Simulation summary

* AlIrF6 (R-3, no. 148): GGA-PBEsol compression modulus 46 GPa
* NaKRbAs (P6_3mc, no. 186): PET-MAD-S 1.6 (machine-learned potential) compression modulus 15 GPa
* Pt3RhCoLa (Imma, no. 74): SevenNet-l3i5 (machine-learned potential) (remark: not the ground state) compression modulus 170 GPa
* GaZr3C (Cmcm, no. 63): MACE-MPA-0 (machine-learned potential) compression modulus 130 GPa
* Al2PtRh2IrMn2 (P-4m2, no. 115): r²SCAN compression modulus 208 GPa
* SiMnSe4 (C2/m, no. 12): rVV10 compression modulus 41 GPa
* In4B2Sb3As3 (P-4m2, no. 115): GGA-PBEsol compression modulus 61 GPa
* CuPt5Si (P4/mmm, no. 123), on the lattice of Pt5AgSi: GGA-PBEsol compression modulus 194 GPa